Computed values

We ran r2SCAN on Au2Ag4In3Sn (space group Amm2, No. 38) (remark: doubtful) and found that its lattice constant c is 14.85 Å. Measurements on SiO2 (P43212) find a = 7.46, c = 8.61 Å (keatite). When keatite (SiO2) is calculated with HSE06 (remark: doubtful: the cell may not be fully relaxed), the lattice constant c is 9.041 Å. We ran PBEsol on As substituting for Cu in chalcopyrite CuBS2 (with 25% arsenic) and found that its lattice constant c is 8.675 Å, its mean distance from the doped site to its 4 nearest neighbours is 2.435 Å and its change in volume per atom is 4.761 %. We ran PBEsol on Ge substituting for Bi in Bi6O8S (space group R-3) (16.7% Ge) (remark: doubtful) and found that its lattice constant c is 19.87 Å.